DFT results

[HSE06 hybrid DFT] GaAl3As2BiSb (Cm): formation energy = -0.32 eV/atom
[DFT (PBEsol)] Zn3BiI3 (Pm): volume = 34.6 Å³/atom
[r2SCAN meta-GGA] Mo2TiC3 (I4/mmm): formation energy = -0.34 eV/atom
[HSE06 hybrid DFT] Sr5Se2S2Te (Cm) (remark: doubtful: it includes the strain energy of another functional's geometry): energy of mixing from Sr5Se4Te and Sr5S4Te in the I4/m structure = 3.978 meV/atom
[HSE06 hybrid DFT] AlS (Pnnm): calculated smallest direct gap = 2.680 eV
[r²SCAN+D3(BJ)-ATM] HfS2 (C2/m) (remark: doubtful: it includes the strain energy of another functional's geometry): formation energy = -1.83 eV/atom
[DFT (PBEsol)] Mg2CdZn3Se6 (P3m1) (remark: doubtful): mean electronic relative permittivity = 6.410, long-wavelength refractive index (mean over directions) = 2.532
[OFR2] RuCoGaGe (F-43m): formation energy = -0.17 eV/atom